Relaxed structures from a DFT study of interstitial B near the interface of amorphous Al2O3 on amorphous InGaZn4O7

They can include metastable forms and reference structures, such as a clean host or a free molecule. Learned potentials proposed many of the starting structures, and made any amorphous part.

A periodic cell (Al52BGa11In11O155Zn44, charge +3), relaxed in r2SCAN:
274
Lattice="11 0 0 0 11 0 0 0 25.5228" pbc="T T T"
O 2.225 0.346 0.008
Al 3.667 1.379 0.025
Zn 3.625 4.403 0.05
Zn 0.591 1.353 0.178
O 5.57 3.924 0.152
O 8.597 7.772 0.185
Al 10.727 4.605 0.345
Zn 2.37 6.915 0.252
Zn 10.564 7.917 0.43
Zn 5.122 8.666 0.354
Ga 6.689 0.523 0.507
In 7.587 5.841 0.636
O 7.042 9.753 0.586
O 3.236 8.829 0.773
Zn 8.644 2.353 1.398
O 3.006 5.609 1.444
O 6.023 7.218 1.422
O 3.974 1.903 1.694
O 10.433 1.574 1.806
O 7.766 4.013 2.05
O 6.903 1.376 2.128
O 10.855 4.496 2.136
O 0.82 7.631 2.12
In 7.732 8.462 2.125
In 5.732 3.201 2.238
Zn 4.477 6.54 2.363
Zn 1.34 5.75 2.534
O 8.697 6.625 2.61
Zn 2.34 8.87 2.561
Zn 10.624 10.906 2.734
Ga 3.03 0.954 2.98
O 9.498 9.366 3.009
O 1.635 10.676 2.979
Zn 0.302 2.805 3.146
O 4.887 4.88 3.292
Zn 10.426 7.654 3.516
O 3.75 7.894 3.619
In 8.889 4.832 3.657
O 6.91 9.572 3.681
Zn 6.292 0.61 3.825
O 2.126 2.397 3.794
O 4.357 10.981 3.805
O 5.462 2.485 4.361
O 1.9 5.465 4.434
Zn 5.181 8.995 4.393
In 3.398 3.858 4.533
Ga 8.611 9.993 4.641
O 10.148 3.382 4.692
O 10.249 0.166 4.79
Zn 5.719 5.753 4.817
O 0.913 8.404 4.878
Zn 1.07 10.364 4.944
O 9.874 6.355 5.111
Zn 2.583 7.283 5.074
O 7.517 5.002 5.321
O 7.606 0.396 5.408
O 6.322 7.378 5.586
Zn 4.216 0.539 5.665
In 0.313 4.849 5.721
Zn 9.347 1.529 5.913
O 8.859 8.671 5.928
O 4.566 4.639 6.027
Ga 8.091 6.87 5.981
In 6.385 3.218 6.128
O 2.349 0.177 6.168
O 4.883 9.717 6.204
O 1.687 3.522 6.637
In 10.74 8.047 6.588
Zn 1.353 1.599 6.87
O 3.223 7.606 6.881
Zn 6.53 10.686 6.882
O 5.334 1.398 7.053
O 8.139 2.477 7.141
Zn 5.292 8.055 7.162
Zn 2.836 9.556 7.336
O 0.414 6.172 7.442
O 10.61 1.371 7.612
O 0.88 9.208 7.825
Zn 4.473 4.992 7.895
O 8.465 6.852 7.885
O 6.059 3.93 8.188
Zn 2.094 6.824 8.214
O 6.549 9.492 8.418
Zn 4.122 1.155 8.544
Zn 9.61 2.838 8.502
Ga 1.796 3.726 8.47
O 5.457 6.623 8.532
Zn 0.007 10.735 8.604
Zn 6.858 2.231 8.68
Zn 7.104 5.512 8.699
O 2.45 2.054 8.908
Zn 10.066 5.774 8.905
O 3.73 10.261 8.972
O 2.943 5.023 9.101
O 0.203 3.946 9.332
O 8.622 4.497 9.302
In 8.023 8.404 9.373
O 9.374 10.03 9.6
O 5.603 1.356 9.932
Zn 4.557 7.392 9.925
O 2.525 7.492 9.979
Zn 5.566 10.236 10.039
O 8.438 2.035 10.075
O 1 10.9 10.323
O 10.435 7.027 10.351
Ga 8.429 0.298 10.64
In 2.716 9.599 10.715
O 7.311 7.202 10.941
In 2.073 1.605 10.96
Ga 8.268 3.723 10.977
Zn 3.056 4.808 11.084
Ga 1.078 7.139 11.122
O 4.693 8.746 11.185
Zn 0.19 4.284 11.269
Zn 10.625 9.765 11.278
O 7.105 10.248 11.293
Ga 5.366 2.419 11.405
O 3.65 3.097 11.524
O 6.495 3.915 11.457
O 3.417 0.253 11.836
O 9.461 4.837 11.838
Zn 9.02 6.875 11.923
O 1.244 8.731 11.992
O 9.53 0.259 12.138
O 0.611 2.572 12.07
O 1.555 5.577 12.065
Zn 6.016 7.961 12.335
O 9.513 8.668 12.62
Ga 10.168 1.74 12.954
Zn 6.54 5.151 12.989
Zn 8.058 9.876 13.047
O 5.615 1.54 13.095
O 8.591 2.718 13.154
O 5.011 6.289 13.326
Al 4.094 0.455 13.424
O 8.106 6.116 13.722
Zn 0.137 8.707 13.663
Zn 9.347 4.63 13.811
O 6.759 8.547 14.047
Zn 4.379 3.153 14.147
Al 1.464 5.612 14.053
O 2.991 7.211 14.133
Ga 7.162 2.107 14.207
Zn 1.569 2.618 14.198
O 2.821 4.385 14.217
O 0.197 6.879 14.177
O 3.214 1.607 14.329
O 4.327 9.905 14.329
O 0.142 1.27 14.377
O 6.289 3.84 14.436
O 0.104 4.207 14.38
B 4.118 6.425 14.351
O 7.293 10.978 14.565
O 1.408 9.712 14.753
Al 2.946 8.843 14.918
Al 7.726 7.334 14.981
Al 5.931 9.876 15.192
Al 0.446 0.022 15.524
O 4.287 5.874 15.675
O 8.006 1.963 15.895
Al 10.968 6.91 15.941
O 9.172 7.879 15.87
O 9.778 10.444 15.91
Al 6.044 4.755 16.045
O 1.462 5.688 15.98
Al 8.235 0.258 16.081
Al 2.973 4.409 16.126
O 6.722 6.46 16.119
O 1.674 3.15 16.245
Al 0.142 4.189 16.221
O 4.653 3.408 16.26
O 5.455 0.271 16.513
O 10.03 5.596 16.588
O 3.217 8.327 16.581
O 6.463 8.979 16.627
O 7.501 4.273 16.989
O 0.413 8.3 17.008
Al 9.803 9.06 17.018
O 0.954 0.513 17.05
Al 4.951 1.867 17.168
O 10.101 3.167 17.22
Al 3.566 6.608 17.437
Al 1.695 1.956 17.542
Al 8.153 2.694 17.529
Al 8.664 5.411 17.646
Al 6.474 7.509 17.731
O 3.14 4.872 17.837
Al 1.956 8.705 17.846
O 7.823 10.952 17.771
O 3.381 1.54 17.929
Al 6.141 10.294 17.966
O 6.31 2.424 18.214
O 5.118 6.496 18.31
O 7.829 6.677 18.535
O 2.477 7.258 18.642
O 9.59 9.477 18.703
O 2.315 10.08 18.835
O 9.004 1.922 18.95
O 1.251 2.991 18.902
O 5.913 8.826 18.991
Al 10.362 3.16 19.076
O 9.209 4.604 19.168
O 5.197 0.202 19.312
Al 9.048 0.18 19.258
Al 3.429 0.378 19.27
Al 2.608 4.261 19.43
Al 5.837 3.158 19.732
O 4.03 3.183 20.049
O 1.202 5.324 20.035
Al 5.258 5.988 20.036
O 6.528 4.762 20.058
O 0.797 8.448 20.137
Al 10.072 8.543 20.099
Al 8.215 5.676 20.202
O 10.759 0.288 20.277
Al 2.074 7.001 20.343
Al 1.263 10.18 20.437
O 9.365 7.046 20.475
O 3.63 5.642 20.585
Al 5.071 8.702 20.559
O 7.842 10.879 20.558
O 2.527 0.462 20.794
Al 6.19 0.409 20.889
O 10.642 3.06 20.91
O 3.346 8.393 20.975
O 5.908 7.217 21.147
O 5.961 2.131 21.152
Al 0.666 4.395 21.413
O 5.352 10.037 21.641
Al 10.813 1.472 21.674
O 9.591 9.234 21.667
Al 4.284 2.693 21.826
O 2.284 3.793 22.042
O 8.426 5.594 22.052
O 1.882 6.655 22.13
Al 9.076 7.337 22.209
Al 8.473 10.532 22.24
O 1.025 10.095 22.369
O 9.299 1.181 22.531
Al 3.353 5.383 22.501
Al 2.417 0.362 22.59
Al 3.017 8.127 22.742
O 4.024 1.2 22.764
O 4.774 4.143 22.785
O 1.131 1.655 22.94
O 6.891 0.369 22.971
O 10.861 4.828 22.954
O 7.676 7.988 23
O 4.26 6.886 23.136
Al 6.022 7.269 23.071
Al 9.023 4.603 23.341
O 10.483 7.524 23.288
O 7.607 3.42 23.389
Al 10.671 9.348 23.386
Al 5.122 10.609 23.38
Al 7.949 1.704 23.548
O 3.317 9.891 23.497
Al 0.858 6.383 23.646
Al 1.7 3.301 23.775
O 9.014 9.988 23.911
Al 6.091 4.258 23.977
O 2.35 5.14 24.093
O 5.804 8.914 24.086
O 6.566 5.927 24.201
O 1.974 7.909 24.203
Al 7.751 8.921 24.561
O 3.08 2.769 24.744
Al 2.162 9.598 25.015
O 5.097 0.444 25.083
O 0.453 3.19 25.111
O 9.122 4.763 25.124
O 0.341 9.572 25.103
O 8.047 1.511 25.275
O 0.407 6.168 25.427

A periodic cell (Al52BGa11In11O155Zn44, charge +1), relaxed in r2SCAN:
274
Lattice="11 0 0 0 11 0 0 0 25.5228" pbc="T T T"
Al 3.65 1.378 0.032
Zn 3.597 4.428 0.058
Zn 0.575 1.359 0.203
O 5.547 3.932 0.169
O 8.575 7.766 0.172
Al 10.708 4.597 0.357
Zn 2.261 6.992 0.38
Zn 10.525 7.915 0.45
Zn 5.1 8.653 0.368
Ga 6.664 0.517 0.525
O 7.025 9.748 0.584
In 7.569 5.823 0.662
O 3.221 8.866 0.791
Zn 8.614 2.335 1.431
O 2.982 5.619 1.446
O 5.996 7.209 1.421
O 3.962 1.88 1.698
O 10.412 1.564 1.807
O 6.878 1.37 2.137
O 7.737 3.997 2.064
O 10.848 4.484 2.139
O 0.849 7.618 2.1
In 7.719 8.45 2.124
In 5.693 3.201 2.28
Zn 4.459 6.526 2.39
Zn 1.335 5.712 2.576
O 8.665 6.594 2.554
Zn 2.357 8.896 2.61
Zn 10.64 10.892 2.743
Ga 3.027 0.958 3.019
O 9.504 9.344 2.966
O 1.631 10.681 2.991
Zn 0.277 2.792 3.165
O 4.83 4.87 3.324
Zn 10.441 7.654 3.525
O 3.755 7.9 3.628
In 8.852 4.835 3.674
O 6.912 9.575 3.662
O 2.112 2.417 3.768
O 4.351 10.978 3.823
Zn 6.268 0.617 3.853
O 5.473 2.493 4.368
O 1.878 5.47 4.457
Zn 5.23 8.934 4.457
In 3.343 3.844 4.637
Ga 8.607 9.999 4.611
O 10.106 3.362 4.684
O 10.239 0.157 4.761
Zn 5.666 5.75 4.853
O 0.869 8.386 4.858
Zn 1.035 10.338 5.008
O 9.853 6.329 5.054
Zn 2.558 7.299 5.078
O 7.487 5.021 5.324
O 7.626 0.416 5.378
O 6.271 7.383 5.597
Zn 4.222 0.489 5.705
In 0.274 4.834 5.732
Zn 9.35 1.544 5.902
O 8.836 8.649 5.858
Ga 8.04 6.876 5.991
O 4.564 4.634 6.071
O 2.355 0.168 6.152
In 6.367 3.232 6.165
O 4.982 9.731 6.217
O 1.666 3.481 6.573
In 10.687 8.02 6.599
O 3.194 7.688 6.847
Zn 1.374 1.561 6.934
Zn 6.585 10.739 6.895
O 5.341 1.423 7.04
O 8.134 2.481 7.146
Zn 5.262 8.113 7.271
O 0.382 6.171 7.415
Zn 2.758 9.564 7.404
O 10.592 1.38 7.585
O 0.784 9.335 7.683
O 8.502 6.889 7.864
Zn 4.52 5.059 7.964
O 6.082 3.96 8.216
Zn 2.14 6.767 8.163
Ga 1.792 3.731 8.433
O 6.635 9.58 8.43
Zn 9.617 2.857 8.491
Zn 4.153 1.185 8.554
O 5.474 6.724 8.598
Zn 10.971 10.773 8.639
Zn 6.881 2.268 8.719
Zn 7.073 5.588 8.794
O 2.439 2.045 8.86
O 2.876 5.069 8.92
Zn 10.086 5.775 8.934
O 3.734 10.309 8.94
O 0.192 3.917 9.315
O 8.604 4.531 9.298
In 8.02 8.399 9.392
O 9.39 10.016 9.636
O 5.63 1.348 9.934
O 2.437 7.595 9.869
Zn 5.574 10.175 10.027
O 8.484 2.03 10.075
Zn 4.464 6.922 10.301
O 1.027 10.89 10.316
O 10.47 7.017 10.375
Ga 8.442 0.291 10.656
In 2.775 9.561 10.695
In 2.108 1.602 10.942
Ga 8.317 3.724 10.963
O 7.384 7.186 10.969
Ga 1.155 7.096 11.111
O 4.734 8.701 11.102
Zn 0.314 4.281 11.267
Zn 3.553 4.981 11.276
Zn 10.672 9.731 11.28
O 7.112 10.264 11.328
Ga 5.363 2.398 11.411
O 3.644 3.062 11.535
O 6.56 3.843 11.499
O 9.533 4.787 11.831
O 3.421 0.222 11.854
Zn 9.092 6.853 11.928
O 1.289 8.705 12.006
O 9.56 0.241 12.147
O 0.645 2.545 12.099
O 1.559 5.566 12.12
Zn 6.014 7.961 12.315
O 9.552 8.655 12.648
Zn 6.522 5.155 12.948
Ga 10.196 1.72 12.96
Zn 8.091 9.858 13.045
O 5.619 1.528 13.124
O 8.625 2.691 13.211
Al 4.096 0.448 13.433
O 5.159 6.387 13.555
O 8.13 6.08 13.724
Zn 0.195 8.693 13.655
Zn 9.362 4.587 13.789
Al 1.473 5.605 14.033
Zn 4.378 3.148 14.124
O 6.802 8.553 14.05
Ga 7.165 2.106 14.213
Zn 1.582 2.62 14.173
O 0.224 6.886 14.228
O 3.03 7.221 14.19
O 2.841 4.384 14.258
O 4.346 9.903 14.348
O 0.147 1.275 14.414
O 3.22 1.593 14.361
O 6.29 3.842 14.439
O 0.118 4.208 14.407
B 4.168 6.473 14.459
O 7.312 10.973 14.585
O 1.427 9.716 14.792
Al 2.966 8.854 14.944
Al 7.739 7.305 14.964
Al 5.96 9.856 15.177
Al 0.456 0.022 15.546
O 4.277 5.874 15.773
O 7.991 1.96 15.925
O 9.157 7.864 15.903
O 9.786 10.444 15.942
Al 6.044 4.752 16.04
O 1.475 5.678 16.02
Al 10.995 6.894 15.973
Al 8.241 0.259 16.093
Al 2.976 4.4 16.15
O 6.745 6.454 16.145
Al 0.151 4.185 16.233
O 1.677 3.142 16.269
O 4.66 3.405 16.277
O 5.455 0.273 16.531
O 10.045 5.594 16.633
O 3.226 8.338 16.615
O 6.426 8.971 16.643
O 7.49 4.269 17.011
O 0.412 8.295 17.039
Al 9.8 9.048 17.026
O 0.954 0.502 17.085
Al 4.949 1.866 17.17
O 10.104 3.159 17.236
Al 8.145 2.693 17.544
Al 3.556 6.589 17.461
Al 1.693 1.953 17.557
Al 8.65 5.417 17.65
Al 6.468 7.502 17.738
O 7.818 10.933 17.783
O 3.381 1.537 17.949
O 3.141 4.85 17.879
Al 1.96 8.704 17.855
Al 6.128 10.286 17.964
O 6.304 2.412 18.238
O 5.106 6.511 18.346
O 7.814 6.668 18.566
O 2.461 7.25 18.659
O 9.587 9.466 18.719
O 1.245 2.975 18.931
O 2.31 10.069 18.863
O 8.998 1.911 18.961
O 5.927 8.828 19.015
Al 10.353 3.154 19.082
O 9.192 4.593 19.178
O 5.185 0.19 19.33
Al 9.035 0.167 19.26
Al 3.42 0.374 19.285
Al 2.596 4.245 19.458
Al 5.825 3.148 19.747
O 4.021 3.168 20.075
O 6.513 4.751 20.08
O 1.189 5.319 20.054
Al 5.247 5.98 20.054
Al 10.069 8.533 20.111
Al 8.204 5.671 20.208
O 0.792 8.443 20.172
O 10.751 0.281 20.293
Al 2.066 6.996 20.359
O 9.369 7.033 20.489
Al 1.255 10.175 20.455
O 3.62 5.63 20.607
Al 5.069 8.694 20.569
O 7.836 10.875 20.57
O 2.519 0.455 20.814
Al 6.181 0.397 20.892
O 10.62 3.056 20.921
O 3.347 8.379 20.994
O 5.955 2.119 21.169
O 5.901 7.208 21.163
Al 0.646 4.389 21.426
Al 10.799 1.469 21.684
O 9.579 9.227 21.676
O 5.347 10.029 21.654
Al 4.28 2.68 21.844
O 2.267 3.785 22.043
O 8.409 5.59 22.061
O 1.875 6.655 22.146
Al 9.069 7.329 22.221
Al 8.464 10.527 22.25
O 1.009 10.097 22.391
O 9.287 1.178 22.545
Al 3.338 5.37 22.514
Al 2.402 0.358 22.61
O 4.013 1.19 22.78
O 4.761 4.13 22.802
Al 3.016 8.108 22.765
O 1.118 1.657 22.942
O 6.883 0.357 22.986
O 10.838 4.825 22.961
O 7.665 7.988 23.001
O 4.255 6.864 23.148
Al 6.015 7.256 23.081
O 10.48 7.518 23.292
O 7.588 3.411 23.398
Al 9.002 4.6 23.355
Al 10.66 9.339 23.4
Al 5.111 10.597 23.391
O 3.308 9.877 23.5
Al 7.935 1.696 23.565
Al 0.861 6.377 23.671
Al 1.689 3.3 23.785
O 9.004 9.982 23.919
Al 6.073 4.251 23.999
O 2.32 5.123 24.091
O 5.786 8.899 24.093
O 6.566 5.916 24.205
O 1.977 7.893 24.231
Al 7.733 8.92 24.566
O 3.073 2.776 24.754
Al 2.148 9.598 25.019
O 5.079 0.438 25.086
O 0.438 3.188 25.113
O 9.102 4.749 25.134
O 0.328 9.554 25.114
O 8.027 1.503 25.288
O 0.372 6.164 25.432
O 2.2 0.356 25.485

A periodic cell (Al52BGa11In11O155Zn44, charge +1), relaxed in r2SCAN:
274
Lattice="11 0 0 0 11 0 0 0 25.5228" pbc="T T T"
Al 3.61 1.378 0.048
Zn 3.563 4.417 0.066
Zn 0.538 1.353 0.211
O 5.512 3.912 0.178
O 8.556 7.775 0.175
Al 10.665 4.604 0.369
Zn 2.229 6.99 0.395
Zn 5.078 8.66 0.387
Ga 6.637 0.516 0.518
Zn 10.503 7.927 0.475
O 6.993 9.747 0.585
In 7.551 5.83 0.67
O 3.198 8.867 0.8
Zn 8.612 2.313 1.439
O 5.993 7.212 1.426
O 2.972 5.616 1.452
O 3.939 1.882 1.71
O 10.411 1.558 1.837
O 6.866 1.373 2.128
O 7.745 3.986 2.065
O 0.861 7.608 2.097
In 7.731 8.456 2.119
O 10.83 4.483 2.158
In 5.691 3.192 2.273
Zn 4.456 6.518 2.382
Zn 1.338 5.704 2.593
O 8.668 6.597 2.558
Zn 2.36 8.891 2.639
Zn 10.71 10.887 2.781
O 9.534 9.354 2.941
Ga 3.039 0.942 3.047
O 1.661 10.669 3.038
Zn 0.316 2.774 3.168
O 4.853 4.864 3.311
Zn 10.466 7.672 3.533
In 8.923 4.815 3.638
O 3.78 7.895 3.626
O 6.943 9.59 3.649
Zn 6.304 0.606 3.838
O 2.138 2.41 3.809
O 4.394 10.963 3.803
O 5.456 2.487 4.388
Zn 5.25 8.953 4.425
O 1.931 5.445 4.453
In 3.41 3.829 4.648
Ga 8.648 10.01 4.589
O 10.17 3.344 4.707
O 10.287 0.151 4.779
Zn 5.722 5.748 4.815
O 0.91 8.348 4.849
O 9.928 6.293 5.027
Zn 2.593 7.277 5.075
Zn 1.031 10.292 5.174
O 7.669 0.433 5.345
O 7.542 5.003 5.277
O 6.345 7.387 5.521
Zn 4.315 0.535 5.676
In 0.348 4.81 5.741
O 8.911 8.634 5.785
Zn 9.416 1.566 5.873
Ga 8.113 6.865 5.895
O 4.636 4.648 6.07
O 2.462 0.214 6.152
In 6.436 3.239 6.154
O 5.048 9.753 6.2
O 1.791 3.519 6.623
In 10.731 7.95 6.606
O 3.262 7.698 6.828
Zn 1.468 1.608 6.892
Zn 6.658 10.758 6.884
O 5.417 1.434 7.05
O 8.197 2.459 7.121
Zn 5.341 8.129 7.202
O 0.538 6.145 7.416
O 0.797 9.485 7.443
Zn 2.838 9.574 7.374
O 10.699 1.438 7.568
O 8.713 6.884 7.728
Zn 4.663 5.105 7.947
O 6.217 3.993 8.211
Zn 2.326 6.745 8.192
O 6.759 9.598 8.415
Zn 9.708 2.85 8.476
Ga 1.929 3.744 8.482
O 5.632 6.744 8.467
Zn 4.229 1.132 8.551
Zn 0.06 10.81 8.612
Zn 6.953 2.265 8.692
Zn 7.274 5.614 8.733
O 2.571 2.064 8.924
Zn 10.256 5.739 8.938
O 3.833 10.25 8.941
O 3.057 5.054 9.011
O 8.776 4.486 9.223
In 8.24 8.399 9.222
O 0.348 3.937 9.379
O 9.475 10.066 9.607
O 2.262 7.658 9.826
O 5.7 1.351 9.908
Zn 5.652 10.098 10.017
O 8.553 2.034 10.063
O 10.387 7.098 10.318
O 1.107 10.89 10.283
Zn 5.371 6.876 10.431
O 7.456 6.97 10.528
Ga 8.47 0.295 10.639
In 2.811 9.501 10.665
Ga 8.404 3.752 10.907
In 2.178 1.598 10.959
Zn 3.818 5.103 11
Ga 1.064 7.146 11.096
O 4.767 8.659 11.169
Zn 0.417 4.275 11.337
Zn 10.704 9.789 11.284
O 7.126 10.299 11.306
Ga 5.473 2.39 11.378
O 6.664 3.828 11.486
O 3.789 3.171 11.631
O 3.484 0.197 11.816
O 9.599 4.803 11.809
Zn 8.977 6.859 11.835
O 1.251 8.739 12.037
O 9.581 0.244 12.13
O 0.702 2.502 12.125
O 1.561 5.659 12.111
O 9.448 8.642 12.602
Ga 10.183 1.722 12.949
Zn 6.435 5.212 12.876
Zn 5.236 8.078 12.881
Zn 7.944 9.785 13.014
O 5.683 1.499 13.09
O 8.667 2.738 13.275
Al 4.145 0.465 13.394
O 8.075 6.094 13.646
Zn 0.082 8.682 13.64
O 5.032 6.316 13.67
Zn 4.287 3.284 13.778
Zn 9.428 4.66 13.772
Al 1.463 5.743 14.003
O 6.691 8.531 14.132
O 3.252 1.694 14.207
Ga 7.145 2.191 14.203
Zn 1.523 2.506 14.206
O 0.091 6.876 14.227
O 2.887 7.178 14.235
O 0.267 4.208 14.302
O 3.106 4.814 14.275
O 4.299 9.856 14.311
O 0.075 1.229 14.432
O 6.215 3.871 14.39
B 3.894 6.139 14.481
O 7.258 10.933 14.616
O 1.338 9.672 14.813
Al 7.686 7.261 14.944
Al 2.872 8.809 14.983
Al 5.901 9.869 15.255
Al 0.393 10.985 15.574
O 7.954 1.979 15.93
O 4.252 5.901 15.943
O 9.096 7.82 15.917
Al 5.982 4.721 16.032
Al 10.848 6.845 15.975
O 9.723 10.41 15.971
Al 8.211 0.27 16.07
O 1.852 3.161 16.122
Al 0.274 4.22 16.146
O 1.385 5.711 16.057
Al 3.096 4.4 16.238
O 6.805 6.369 16.189
O 4.657 3.395 16.286
O 9.87 5.414 16.403
O 5.322 0.242 16.535
O 3.154 8.362 16.658
O 6.38 8.969 16.707
Al 9.728 9.013 17.042
O 0.926 0.517 17.069
Al 4.745 1.834 17.145
O 7.35 4.145 17.088
O 0.31 8.224 17.085
O 10.685 3.044 17.282
Al 1.429 2.099 17.529
Al 8.513 5.377 17.533
Al 3.524 6.607 17.534
Al 7.733 2.493 17.631
O 7.697 0.074 17.776
Al 6.442 7.516 17.803
O 3.207 1.575 17.925
Al 1.865 8.692 17.886
O 3.103 4.856 17.957
Al 6.037 10.302 18.003
O 6.077 2.324 18.304
O 5.068 6.567 18.427
O 7.794 6.641 18.55
O 2.403 7.261 18.7
O 9.457 9.497 18.705
O 8.958 1.98 18.841
O 2.188 10.075 18.877
O 9.211 4.617 19.048
O 1.294 2.952 19.109
Al 10.36 3.197 19.058
O 5.952 8.855 19.08
O 5.032 0.16 19.34
Al 8.98 0.227 19.256
Al 3.26 0.427 19.258
Al 2.553 4.238 19.531
Al 5.712 3.155 19.804
O 3.952 3.159 20.134
O 6.48 4.732 20.065
O 1.135 5.342 20.096
Al 8.223 5.643 20.149
Al 5.215 5.976 20.108
Al 9.977 8.556 20.094
O 0.702 8.459 20.177
O 10.654 0.314 20.276
Al 1.991 7.011 20.392
O 9.328 7.034 20.468
Al 1.165 10.19 20.463
Al 5.014 8.696 20.592
O 7.76 10.96 20.552
O 3.586 5.62 20.651
O 2.424 0.465 20.827
Al 6.076 0.399 20.872
O 10.508 3.083 20.925
O 3.292 8.38 21.015
O 5.881 2.11 21.202
O 5.849 7.214 21.202
Al 0.59 4.375 21.438
O 9.471 9.237 21.648
Al 10.734 1.493 21.685
O 5.305 10.028 21.676
Al 4.196 2.677 21.892
O 8.396 5.562 22.02
O 2.216 3.784 22.067
O 1.833 6.668 22.174
Al 9.017 7.322 22.202
Al 8.393 10.552 22.24
O 0.916 10.117 22.389
O 9.228 1.188 22.544
Al 3.29 5.374 22.543
Al 2.327 0.357 22.62
O 3.941 1.178 22.803
O 4.71 4.127 22.832
Al 2.972 8.106 22.79
O 6.833 0.357 23.017
O 1.048 1.672 22.952
O 10.803 4.817 22.983
O 7.629 7.952 23.029
Al 5.968 7.253 23.108
O 4.208 6.862 23.184
O 10.434 7.527 23.27
O 7.544 3.413 23.405
Al 8.959 4.599 23.351
Al 10.599 9.345 23.412
Al 5.061 10.598 23.407
O 3.243 9.874 23.508
Al 7.887 1.7 23.576
Al 0.809 6.385 23.685
Al 1.629 3.31 23.806
O 8.953 9.987 23.906
Al 6.035 4.245 24.015
O 2.272 5.125 24.113
O 5.744 8.899 24.1
O 6.531 5.906 24.218
O 1.925 7.894 24.254
Al 7.697 8.917 24.567
O 3.018 2.771 24.767
Al 2.108 9.595 25.04
O 5.038 0.438 25.099
O 0.391 3.188 25.141
O 9.065 4.753 25.132
O 0.282 9.564 25.12
O 8.007 1.503 25.295
O 0.321 6.171 25.443
O 2.162 0.353 25.502
